First-principles data

Y2InN [Cmcm], (001) surface, 4.8 Å film
functional: r2SCAN meta-GGA
density of states within about 0.2 eV of the Fermi energy: 0.542 states/eV per atom

tetragonal AuMn₂Zr₃ [P4/mmm], (110)-oriented surface, 6.7 Å film
functional: r2SCAN meta-GGA
density of states within about 0.2 eV of the Fermi energy: 0.755 states/eV per atom
spin polarization around the Fermi energy: -24.19 %
max. atomic spin moment m_s: 3.430 μB

rhombohedral Pd₅Sn [R32], (10-10)-oriented surface, 5.5 Å film
functional: HSE06 hybrid DFT
density of states within about 0.2 eV of the Fermi energy: 0.475 states/eV per atom

Sc5CO5 [C2/m], (100) surface, 14.2 Å film
functional: r2SCAN meta-GGA
density of states within about 0.2 eV of the Fermi energy: 0.367 states/eV per atom

Al₃Nb₂Ru, (10-10)-oriented slab, about 13 Å thick (on the ordered crystal's own axes), with Ti for the outermost Al
functional: DFT (PBEsol)
density of states within about 0.2 eV of the Fermi energy: 0.710 states/eV per atom

orthorhombic IrSnY [Pnma], (001)-oriented surface, 11.9 Å film
functional: DFT (PBEsol)
density of states within about 0.2 eV of the Fermi energy: 0.645 states/eV per atom

NbPd8, (100) film, about 8 Å thick ({110} on the underlying cubic axes)
functional: r2SCAN meta-GGA
density of states within about 0.2 eV of the Fermi energy: 0.990 states/eV per atom

Hf4NiAl [P4/mcc], (101) surface, 4.1 Å film
functional: DFT-LDA
density of states within about 0.2 eV of the Fermi energy: 1.102 states/eV per atom

tetragonal MoNb₃W₄ [P4mm]
functional: HSE06 hybrid DFT
density of states within about 0.2 eV of the Fermi energy: 0.453 states/eV per atom

AsCa₂PSn₂, (110)-oriented slab, about 12 Å thick, with Y for the outermost Ca
functional: DFT-LDA
remark: doubtful
density of states within about 0.2 eV of the Fermi energy: 0.238 states/eV per atom

CaInF6 [Fm-3m], (001) surface, 17.2 Å film
functional: r2SCAN meta-GGA
density of states within about 0.2 eV of the Fermi energy: 1.999 states/eV per atom

tetragonal BiLaNi₂Sb [P4/nmm]
functional: r2SCAN meta-GGA
density of states within about 0.2 eV of the Fermi energy: 0.473 states/eV per atom

tetragonal CaCs₄F₅ [I4/m]
functional: HSE06 hybrid DFT
density of states within about 0.2 eV of the Fermi energy: 0.121 states/eV per atom

ScTi2PtN [I4/mcm], (100) surface, 5.7 Å film
functional: optB88-vdW
density of states within about 0.2 eV of the Fermi energy: 0.839 states/eV per atom

Cu₂IrMg₄, (0001)-oriented slab, about 14 Å thick (on the ordered crystal's own axes)
functional: WC
density of states within about 0.2 eV of the Fermi energy: 0.560 states/eV per atom

ZrCoSi [P21/m], (010) surface, 3.8 Å film
functional: r2SCAN meta-GGA
density of states within about 0.2 eV of the Fermi energy: 0.561 states/eV per atom